Within transition-state theory on rev-vdW-DF2//r2SCAN+rVV10, tricarbonyl(1,3-cyclohexadiene)ruthenium adsorbed on a full inhibitor layer of butylphosphonic acid (bound by BuPO3H2 → PC4H10O3* + ½ H2; 5.7 per nm²), less one molecule per cell, on bare Ru(0001) (1.57 nm² cell, gas at 10 Pa) (remark: not checked against measurements; the reference layer relaxed to a lower form; with estimated vibrations) is found to have a log10 of the equilibrium fractional coverage by the intact molecule, ignoring reactions (250 °C) of -10.9.
Within r2SCAN on HSE06 geometries, B_{Si} in α-quartz silica (charge +1, spin 1, about C2 symmetry, nucleus: O with 2 Si at 1.60 to 1.62 Å, 3.49 Å from the atom with the most spin, mean of 2 alike) (remark: a lower, rearranged state exists; HSE06, which gave the structure, may spread the hole too far) is found to have a quadrupole coupling eQVzz/h of ¹⁷O of -5.02 MHz and a net spin on the atom (in its Voronoi cell) of 0.035 electrons.
an unsupported 8-cation-layer HfO2 (110) slab cleaved from the monoclinic P21/c phase (adsorbate density 1 H2O/38 Å² on each face) was studied in r2SCAN on r2SCAN+rVV10 geometries (remark: not checked against measurements), where its energy relative to the bulk monoclinic (P21/c) phase and free H2O at 0 K equals 242.0 meV per cation.
Within scalar-relativistic ωB97M-V, an isolated neutral Ti–Ti atom pair (zero of energy at infinitely separated atoms, lowest electronic state obtained) (remark: not checked against measurements) is found to have an interaction energy (0.5 Å apart) of 942.6 eV, an interaction energy (0.6 Å apart) of 536.9 eV, an interaction energy (0.7 Å apart) of 292.7 eV, an interaction energy (0.8 Å apart) of 168.7 eV, an interaction energy (0.9 Å apart) of 105.9 eV and an interaction energy (1 Å apart) of 64.76 eV.
the gas-phase dissociative ionization e⁻ + chd → C6H7⁺ (SMILES [CH]1C=CC=CC1) + H + 2 e⁻ (parent molecule: 1,3-cyclohexadiene) was studied in r2SCAN-D4//ωB97X-D3(BJ), where its thermochemical threshold energy at 0 K equals 9.66 eV.
Within RPBE, an Ag adatom on Mo(110) (remark: the same calculation in r2SCAN+rVV10 missed its lab check on metal adatoms) is found to have an adsorption energy from the free atom (negative if bound) of -2.242 eV.
C2H4 on Si(100)(2×1) with a single OH and a single H on each dimer, the OH groups aligned on one side of the row (molecular adsorbate, areal density 0.85 nm⁻²) was studied in ωB97M-V//r2SCAN+rVV10 (remark: not checked against measurements; at best metastable, as a reacted form is lower in r2SCAN+rVV10), where its adsorption energy (negative if bound) equals -0.31 eV.
Within PBEsol + Landauer transport, the asymmetric 59° grain boundary (-9 3 4)/(7 -1 -16) in C11b MoSi2 (remark: the same calculation in r2SCAN missed its lab check on pure metals' clean boundaries; sensitive to the cell, as the crystal has few channels; a form of nearly equal energy has another resistance) is found to have a specific resistance of 17.8 fΩ m², a mean electron reflection probability (incident from the (-9 3 4) grain) of 68.9 %, a mean electron reflection probability (incident from the (7 -1 -16) grain) of 74.1 % and a Landauer conductance per area of 0.04007 ×10¹⁵ S/m².
Within ωB97M-V/SMD//B3LYP-D4, Ge–Ge bond scission by OH⁻ in water for the germanium model cluster GeH2(GeH3)–GeH3 (1 M etchant, +3 explicit H2O, direct reaction, no adduct formed) (remark: this method missed its lab check; the vibrations don't confirm a saddle) is found to have a Gibbs energy of the first transition state relative to the separated reactants (Ge-O forms, Ge-Ge breaks and H transfer, 25 °C) of 87.0 kJ/mol.
F substituting for N in a stack of amorphous HfO2 sandwiched between TiN(001) electrodes, with 5.2 nm⁻² of excess O (interface 1, first electrode layer from the oxide, 1 hafnium and 5 titanium neighbours, N = 8.6×10¹³ cm⁻²) was studied in PBEsol (remark: one site in one model; includes another atom's leaving its site), where its Bader charge of the F atom equals -0.81 e.
the intermediate in the aqueous cleavage of the Si-N bond of Si(NHSiH3)3-NH2 (a cluster model of silicon nitride) by water (helped by NH4⁺) (3 further explicit waters, etchant at 1 mol/L, associative path; at this point: adduct) was studied in B3LYP-D4/C-PCM, where its Si-N distance (bond to the leaving group) equals 2.050 Å, its Si-O distance (new bond) equals 1.771 Å and its angle between the new bond and the bond to the leaving group equals 177 degrees.
Within r2SCAN, an In atom (neighbours O at 2.05, 2.09, 2.10 and 2.11 Å; nearest metal Ga at 2.96 Å; 2.01 Å from the defect) at an O vacancy (charge +1; the missing O was bonded to 3 In; nearest metals In at 1.8 Å, In at 2.0 Å, In at 2.2 Å, Zn at 3.2 Å and Zn at 3.4 Å) in InGaZnO4 (amorphous, low density, 4.75 g/cm³) (remark: not checked against measurements; a learned potential made the glass; this method's Ga and In couplings were 30 to 70% too small in two measured radicals; the isotropic part lacks core polarization; this form is never the stable one in HSE06) is found to have an isotropic ¹¹⁵In hyperfine coupling of 501 MHz, a principal ¹¹⁵In hyperfine value (smallest in size) of 465 MHz, a principal ¹¹⁵In hyperfine value (middle in size) of 467 MHz and a principal ¹¹⁵In hyperfine value (largest in size) of 571 MHz.
Within HSE06, Zr_{C} in 3C-silicon carbide (charge-neutral defect, Zr relaxed from the lattice site to an interstitial-like position next to a vacancy) (remark: from a small supercell, whose images affect the defect strongly) is found to have an on-site force constant of Zr (softest direction) of 15.3 eV/Å², an on-site force constant of Zr (intermediate direction) of 33.9 eV/Å² and an on-site force constant of Zr (stiffest direction) of 33.9 eV/Å².
Within r2SCAN-D4//ωB97X-D3(BJ), the gas-phase electron-impact dissociative ionization e + Ru(CO)4(OH2) → Ru(CO)3(OH2)⁺ + CO + 2e (remark: not checked against measurements) is found to have a thermochemical threshold energy at 0 K of 8.35 eV.
Within HSE06, vacancy-mediated Al diffusion on the Mg sublattice in MgO (magnesium oxide) (path: the lowest for long-range travel, charge -1) (remark: a rival form or path lies close; not checked against measurements) is found to have a lowest principal value of the saddle's elastic dipole less the ground state's orientation average (positive if it expands the crystal) of 1.5 eV, a middle principal value of the saddle's elastic dipole less the ground state's orientation average (positive if it expands the crystal) of 6.1 eV and a highest principal value of the saddle's elastic dipole less the ground state's orientation average (positive if it expands the crystal) of 12.2 eV.
Within r2SCAN+rVV10, polar orthorhombic (Pca21) HfO2 with Gd on 6.25% of the cation sites and Ta on 6.25% of the cation sites (σ = 0, single SQS configuration, Hf28Gd2Ta2O64) (remark: not checked against measurements) is found to have a lattice constant a of 5.244 Å, a lattice constant b of 5.037 Å and a lattice constant c of 5.060 Å.
Zr(NMe2)4 adsorbed on β-Si3N4(0001) with 6.0 F and 6.0 NH per nm² (coverage 0.67 per nm², reacted: split into ZrC6H18N3F (with F from the surface, unbound) and C2H6N (on Si), 1 Zr-N bond opened) was studied in HSE06-D3//r2SCAN+rVV10 (remark: not checked against measurements; other products may be lower), where its reactive adsorption energy from the gas (negative if exothermic) equals -1.54 eV.
Within r2SCAN-D4/SMD//B3LYP-D4 with 12 explicit outer waters, the aqueous equilibrium [Y(H2O)8]³⁺ + NO3⁻ ⇌ [Y(NO3)(H2O)7]²⁺ + H2O (ligand, in any protonation state: nitrate) (remark: the same calculation in ωB97M-V/SMD missed its lab check; the method's mean absolute error on like measurements is 1.9 log units) is found to have a log10 of the binding constant at 25 °C of 3.6.
Within HSE06, wurtzite AlN with 4.17% Zn and 4.17% Ti on the cation sublattice (σ = 0, single SQS configuration, Al44Zn2Ti2N48) (remark: the same calculation in r2SCAN+rVV10 missed its lab check) is found to have an optical permittivity perpendicular to c of 4.32 and an optical permittivity along c of 4.54.
Within r2SCAN+rVV10 on rescaled PBEsol geometries, the (5 5 3) surface plane of CoSi2 (cobalt disilicide) (fluorite-type, no reconstruction, stoichiometric stepped surface with (111) terraces ending in a full Si-Co-Si layer, edge termination ranked most stable by PBEsol at the midpoint of the chemical potential range, minimum coordination number 6 (on Co)) (remark: not checked against measurements) is found to have a work function of 5.16 eV.
The reaction Si-C + NH3 → Si-NH2 + H-C of one molecule with one Si-C bond in amorphous SiOCN with 11 at.% H (Si40O40N18C10H14 model) (one representative bond, r = 1.88 Å, attacked atom Si (neighbors O ×2, N ×1, C ×1), leaving atom C (neighbors H ×2, Si ×2, angles to the bond 106°/106°/129°)) was studied in r2SCAN+rVV10 (remark: the glass is a bond-switching model), where its zero-point correction to the energy of the molecule beside the bond before it reacts (relative to the free gas and the empty glass) equals 0.09 eV, its zero-point correction to the transition-state energy (relative to the free gas and the empty glass) equals -0.02 eV and its zero-point correction to the reaction energy (from the free gas and the empty glass) equals 0.17 eV.
the tetragonal (P42/nmc) phase of ZrO2 doped with Co on 3.12% of cation sites, with 1.56% of the O sites vacant for charge compensation (σ = 0, single SQS configuration, Zr31CoO63) was studied in PBEsol (remark: not checked against measurements), where its shortest edge of the pseudocubic cell equals 5.069 Å, its middle edge of the pseudocubic cell equals 5.069 Å and its longest edge of the pseudocubic cell equals 5.165 Å.
Within harmonic transition-state theory on RPBE//rev-vdW-DF2, Ir(acac)2* → Ir(acac)* + acac* on Ir(111) (acac: acetylacetonate) (remark: the barrier may be too low, as DFT didn't follow the whole path; DFT didn't follow the whole path; the saddle is mainly another motion than the bond's breaking) is found to have a log10 of the forward rate constant in s⁻¹ (200 °C) of 9.8, a log10 of the forward rate constant in s⁻¹ (300 °C) of 10.7, a log10 of the forward rate constant in s⁻¹ (400 °C) of 11.4 and a log10 of the backward rate constant in s⁻¹ (300 °C, per site at unit coverages) of 6.7.
A free-standing 1.17 nm thick (11-20) film of WC (tungsten carbide) [P-6m2] (8-layer slab at 300 K, current in the [0001] direction) was studied in PBEsol on rescaled r2SCAN geometries (remark: not checked against measurements; functionals differ widely on its moments), where its ballistic conductance per width equals 7.00 G₀/nm, its ballistic conductance per cross-sectional area equals 0.467 ×10¹⁵ S/m², its ratio to the bulk's ballistic conductance per area equals 1.91 and its ratio to the bulk's conductivity (at the same constant relaxation time) equals 1.25.
Within r2SCAN+rVV10, the reaction O-H* + SiMe3(NMe2) → O-SiMe3* + HNMe2 (first ligand exchange) on OH/H-terminated GaAs(110), with one OH per surface Ga and one H per surface As (periodic surface cell, 1.35 nm²) (remark: this method missed its lab check on barriers) is found to have an activation barrier (from the adsorbed state) of 0.78 eV, a transition-state energy (relative to the separated reactants) of 0.03 eV, a reverse barrier (from the adsorbed products) of 1.47 eV and an overall barrier (largest rise from any state to a later one, desorption included) of 0.78 eV.
Pd7P3 [R-3] (crystal structure from r2SCAN) was studied in r2SCAN + SOC + Boltzmann transport with a constant relaxation time (remark: the same calculation in r2SCAN missed its lab check on Hall coefficients for a constant mean free path; the mean Hall coefficient's sign depends on the scattering that is assumed), where its ordinary weak-field Hall coefficient at 295 K (negative if electron-like) (field along a) equals -6.03 ×10⁻¹⁰ m³/C, its ordinary weak-field Hall coefficient at 295 K (negative if electron-like) (field along c) equals -3.56 ×10⁻¹⁰ m³/C and its ordinary weak-field Hall coefficient at 295 K (negative if electron-like) (averaged over directions) equals -5.21 ×10⁻¹⁰ m³/C.
Within HSE06, H interstitial in an amorphous In-Ga mixed oxide (In:Ga = 1:5 by moles of metal) (Δμ = 0 relative to ½H2, E_F = CBM, sample 1 with 180 atoms) (remark: a learned potential made the glass; not checked against measurements; includes a lasting rearrangement of the glass) is found to have a formation energy at the most stable site (charge -1, as a hydroxyl beside two trapped electrons) of 0.48 eV.
H interstitial in an amorphous Ga-Zn mixed oxide (Ga:Zn = 2:1 by moles of metal) (charge state +1, H forms a hydroxyl on an O with one Ga (1.94 Å) and two Zn neighbours (2.11, 2.14 Å), nearest other O 2.15 Å from H) was studied in r2SCAN (remark: a learned potential made the glass; this method's wavenumbers just missed their lab check), where its harmonic O-H stretch wavenumber equals 3608 cm-1, its O-H bond length equals 0.974 Å and its Bader charge of H equals 0.61 e.
the H interstitial near the SiO2/4H-SiC(1-100) interface (0.1 Å into the 4H-SiC from interface 1, bonded to 1 O at charge +1, bonded to 1 O at charge -1) was studied in TASK (remark: one site in one model; the H stays a proton, with its electrons on the stack's own atoms; its depth differs with its charge; the same calculation in HSE06 missed its lab check), where its effective correlation energy U (charge 0) equals 0.57 eV.
hydroxylated bixbyite Y2O3(111) (3.1 bridging OH per nm²) with adsorbed BF3 (molecular adsorbate, areal density 0.52 nm⁻²) was studied in r2SCAN+rVV10 (remark: not checked against measurements), where its adsorption energy (negative if bound) equals -3.10 eV.
the decomposition SiClF3* → SiF3* + Cl* over MnP-structured RhSi (011), Si termination, axes b < a < c was studied in harmonic transition-state theory on RPBE//rev-vdW-DF2 (remark: the reactant is unbound in this method, so this means little), where its log10 of the forward rate constant in s⁻¹ (200 °C) equals 1.6, its log10 of the forward rate constant in s⁻¹ (300 °C) equals 3.5 and its log10 of the forward rate constant in s⁻¹ (400 °C) equals 4.7.
Within CCSD(T)//ωB97X-D3(BJ), the dissociative attachment process e + CoF(CO) → F⁻ + Co(CO) in the gas phase (remark: not checked against measurements) is found to have a thermochemical threshold energy at 0 K of 2.22 eV.